First-principles data

## MgGaSiAs<sub>3</sub> in Cc, no. 9
r2SCAN+rVV10 results
density ρ: 4.16 g cm⁻³
energy relative to the most stable decomposition products: 20 meV/atom
cohesive energy: 3.54 eV per atom

## PbCuOSe in I4/mmm
r2SCAN results
density ρ: 7.33 g cm⁻³
energy relative to the most stable decomposition products: 35 meV/atom
cohesive energy: 3.72 eV per atom
electronic DOS g(E<sub>F</sub>): 0.36 per eV per atom

## CuAlTe2 in I-42d
r2SCAN results
density ρ: 5.24 g cm⁻³
energy relative to the most stable decomposition products: -37 meV/atom
cohesive energy: 3.43 eV per atom
measured: density = 5.5 g/cm³ (chalcopyrite)

## MgScAlTiO<sub>6</sub> in R3, no. 146
r2SCAN results
density ρ: 3.98 g cm⁻³
cohesive energy: 6.46 eV per atom

## Cs<sub>2</sub>Sn<sub>2</sub>Te<sub>5</sub> in C2/c, no. 15
r2SCAN+rVV10 results
density ρ: 4.70 g cm⁻³
energy relative to the most stable decomposition products: 37 meV/atom
cohesive energy: 2.97 eV per atom

## Ga<sub>2</sub>Ge<sub>2</sub>SeS in P3m1, no. 156
r2SCAN+D4 results
density ρ: 4.73 g cm⁻³
energy relative to the most stable decomposition products: 33 meV/atom

## AlTi<sub>4</sub>Si<sub>2</sub>N<sub>8</sub> in P6<sub>3</sub>mc, no. 186
r2SCAN results
density ρ: 4.29 g cm⁻³
energy relative to the most stable decomposition products: 76 meV/atom
cohesive energy: 6.25 eV per atom

## Ti<sub>2</sub>Pt<sub>9</sub>Sn in P4/mmm, no. 123
PBEsol results
density ρ: 17.88 g cm⁻³
energy relative to the most stable decomposition products: -1 meV/atom
electronic DOS g(E<sub>F</sub>): 0.30 per eV per atom

## Hf<sub>6</sub>NbN<sub>7</sub> in R3m, no. 160
r2SCAN results
density ρ: 13.03 g cm⁻³
energy relative to the most stable decomposition products: 30 meV/atom
cohesive energy: 7.39 eV per atom
electronic DOS g(E<sub>F</sub>): 0.12 per eV per atom

## Sc3MgZr4CrTc15 in P3m1
r2SCAN results
density ρ: 8.45 g cm⁻³
cohesive energy: 5.86 eV per atom
electronic DOS g(E<sub>F</sub>): 0.898 per eV per atom

## CaCdS<sub>2</sub> in P3m1, no. 156
r2SCAN results
density ρ: 3.64 g cm⁻³
energy relative to the most stable decomposition products: 106 meV/atom
cohesive energy: 3.79 eV per atom

## Hg<sub>4</sub>Sn<sub>23</sub> in I-43m, no. 217
r2SCAN+rVV10 results
density ρ: 6.70 g cm⁻³
energy relative to the most stable decomposition products: 42 meV/atom
cohesive energy: 3.02 eV per atom

## LuIr2Be2 in I4/mmm
r2SCAN results
density ρ: 13.21 g cm⁻³
energy relative to the most stable decomposition products: 168 meV/atom
cohesive energy: 5.84 eV per atom
electronic DOS g(E<sub>F</sub>): 0.34 per eV per atom

## TaVPt<sub>4</sub> in Pmmm, no. 47
r2SCAN results
density ρ: 18.41 g cm⁻³
energy relative to the most stable decomposition products: 41 meV/atom
cohesive energy: 6.56 eV per atom
electronic DOS g(E<sub>F</sub>): 0.48 per eV per atom

## HfAuSn in F-43m
r2SCAN results
density ρ: 12.15 g cm⁻³
energy relative to the most stable decomposition products: 182 meV/atom
cohesive energy: 4.62 eV per atom
electronic DOS g(E<sub>F</sub>): 0.62 per eV per atom

## TaWSe in P4/nmm, no. 129
optB86b-vdW results
density ρ: 13.36 g cm⁻³
energy relative to the most stable decomposition products: 182 meV/atom
electronic DOS g(E<sub>F</sub>): 0.56 per eV per atom

## Y2AsBr2 in R-3m
vdW-DF3-opt2 results
density ρ: 5.00 g cm⁻³
energy relative to the most stable decomposition products: -75 meV/atom
electronic DOS g(E<sub>F</sub>): 0.27 per eV per atom

## Ag<sub>2</sub>WSe<sub>4</sub> in I-42m, no. 121
r2SCAN+rVV10 results
density ρ: 6.36 g cm⁻³
energy relative to the most stable decomposition products: 89 meV/atom
cohesive energy: 3.87 eV per atom

## CdZn<sub>2</sub>As<sub>2</sub> in I4<sub>1</sub>/acd, no. 142
r2SCAN+rVV10 results
density ρ: 5.98 g cm⁻³
energy relative to the most stable decomposition products: 3 meV/atom
cohesive energy: 2.34 eV per atom

## HgTa<sub>2</sub>O<sub>6</sub> in Pbcn, no. 60
r2SCAN results
density ρ: 9.35 g cm⁻³
energy relative to the most stable decomposition products: 36 meV/atom
cohesive energy: 6.20 eV per atom

## Bi<sub>2</sub>Hg<sub>4</sub>TaF<sub>12</sub> in P1, no. 1
r2SCAN+rVV10 results
density ρ: 7.89 g cm⁻³
energy relative to the most stable decomposition products: 60 meV/atom
cohesive energy: 3.77 eV per atom
electronic DOS g(E<sub>F</sub>): 0.05 per eV per atom

## Ba<sub>6</sub>PtTi<sub>2</sub>O<sub>11</sub> in Immm, no. 71
r2SCAN+rVV10 results
density ρ: 6.79 g cm⁻³
energy relative to the most stable decomposition products: -22 meV/atom
cohesive energy: 6.06 eV per atom

## Ba<sub>7</sub>Cd<sub>2</sub>Zn<sub>4</sub>Hf<sub>4</sub>O<sub>21</sub> in C2/m, no. 12
r2SCAN results
density ρ: 7.32 g cm⁻³
energy relative to the most stable decomposition products: 58 meV/atom
cohesive energy: 5.62 eV per atom

## Zn<sub>2</sub>W<sub>3</sub>O<sub>8</sub> in P6<sub>3</sub>mc, no. 186
r2SCAN+U results
density ρ: 9.31 g cm⁻³
energy relative to the most stable decomposition products: 47 meV/atom

## PbZn<sub>2</sub>Pt<sub>2</sub>O<sub>8</sub> in Pnnm, no. 58
r2SCAN results
density ρ: 9.35 g cm⁻³
energy relative to the most stable decomposition products: 53 meV/atom
cohesive energy: 4.08 eV per atom

## Zr<sub>3</sub>TiN<sub>4</sub> in C2/m, no. 12
r2SCAN results
density ρ: 6.83 g cm⁻³
energy relative to the most stable decomposition products: 52 meV/atom
cohesive energy: 7.01 eV per atom
electronic DOS g(E<sub>F</sub>): 0.37 per eV per atom

## CaMo<sub>2</sub>O<sub>4</sub> in Pnma, no. 62
r2SCAN+U results
density ρ: 5.89 g cm⁻³
energy relative to the most stable decomposition products: -45 meV/atom

## LiLaSn<sub>3</sub>Te<sub>5</sub> in R3m, no. 160
r2SCAN results
density ρ: 5.75 g cm⁻³
energy relative to the most stable decomposition products: 27 meV/atom
cohesive energy: 3.45 eV per atom

## rock-salt SnSe
r2SCAN+rVV10 results
density ρ: 6.12 g cm⁻³
electronic DOS g(E<sub>F</sub>): 0.013 per eV per atom
measured: SnSe (Pnma): density = 6.13 g/cm³

## Pt<sub>5</sub>P<sub>5</sub>HS<sub>5</sub>Cl<sub>2</sub> in Pc, no. 7
r2SCAN results
density ρ: 6.05 g cm⁻³
energy relative to the most stable decomposition products: 2 meV/atom
cohesive energy: 4.26 eV per atom

## TlCu<sub>3</sub>O<sub>2</sub> in C2/m, no. 12
r2SCAN+U results
density ρ: 7.34 g cm⁻³
energy relative to the most stable decomposition products: 27 meV/atom

## NiCu<sub>3</sub>Ga<sub>4</sub>Al<sub>4</sub> in P-43m, no. 215
r2SCAN results
density ρ: 5.73 g cm⁻³
energy relative to the most stable decomposition products: 21 meV/atom
cohesive energy: 3.74 eV per atom
electronic DOS g(E<sub>F</sub>): 0.28 per eV per atom